{"compound": "gallium nitride (GaN)", "space_group": "P6₃mc, #186", "system": "cleavage fracture on a (101̄0) plane decorated with Y_Ga substitutional defects, wurtzite-type, Y sheet concentration 1.51 nm⁻², i.e. 1 per 4 (1×1) cells of the plane, no net charge, original interplanar gap of 1.84 Å at the cut, each half ending in Ga and N, Y at the surface following cleavage and relaxation", "method": "r2SCAN", "q_Bader(Y) [e]": 2.00, "shortest Y-N interatomic distance [angstrom]": 2.095, "height h_Y above the highest host surface atom [angstrom]": 0.41}
{"compound": "hexagonal lanthanum oxide", "system": "Y_La-Y_La complex, charge 0, atom: Y with 7 O at 2.24 to 2.74 Å, part of the defect", "method": "r2SCAN", "Y Bader charge q (ground state) [e]": 2.19}